Crystal & System & Method & Remark & Result \\
\hline
non-crystalline Al2O3 layer over a non-crystalline InGa3Zn2O8 underlayer & Zn atom (bonded to 3 O at 1.98 to 2.23 Å and 1 Ga at 2.56 Å; 1.5 Å from the defect's centre; 6.5 Å into the amorphous InGa3Zn2O8 from the interface) at an O vacancy (charge 0; 6.5 Å into the amorphous InGa3Zn2O8 from the interface) in a stack & r²SCAN ΔSCF on HSE06 geometries & atoms' shifts narrowly missed their lab check; one small model of the interface & E_B(Zn 2p, with defect) − E_B(Zn 2p, same atom without defect) -0.22 eV \\
amorphous mixed oxide of indium, gallium and zinc in the atomic proportions 1:3:6 & O atom (neighbours Ga at 1.82 Å (which has 4 O), Zn at 1.93 Å (4 O), Zn at 1.93 Å (5 O)), quenched sample no. 6, free of defects, convolved with a 1 eV broadening function, energies calibrated on the observed peak of ZnO & r²SCAN with a full core hole & such values missed their lab check; a learned potential made the glass & O K-edge absorption onset at a cross section of 0.25 Mb 532.22 eV; O K-edge absorption centroid position in the 528–548 eV window 538.86 eV; energy position of peak 1 of 3 in the O K-edge X-ray absorption near-edge structure 534.6 eV; O K-edge photoabsorption peak location (no. 2 of 3) 537.8 eV; position of the 3rd of 3 oxygen K-edge X-ray absorption peaks 543.8 eV \\
ferroelectric Pca2_1 Hf0.5Zr0.5O2(001) film sandwiched between Ti-terminated TiN(111) electrodes under short-circuit conditions & 8 cation planes thick, ordered alloy, rock-salt TiN strained to fit the film, abrupt single-domain model, polarization counted from cubic fluorite, with Al in place of the metal of the electrode's first plane at its top interface & r²SCAN+rVV10 & not checked against measurements & energy difference between polarization states (up minus down) 0.16 J/m^2; top-electrode voltage needed to cancel the built-in energy bias between the two polarities, to first order -0.16 V \\
amorphous Y2Si2O7 & reaction Y-O + NH3 → Y-NH2 + H-O of one molecule with one Y-O bond, at one 2.37 Å bond picked as typical, with the attacked Y bonded to 7 O, and the leaving O to 1 Si and 2 Y at angles of 87° and 129° to the bond & r²SCAN+rVV10 & a learned potential made the glass; other bonds change too; rough, as the saddle's unstable mode wasn't resolved; the attacked bond doesn't fully break & ZPE of the transition state minus that of the free gas and the empty glass 0.08 eV \\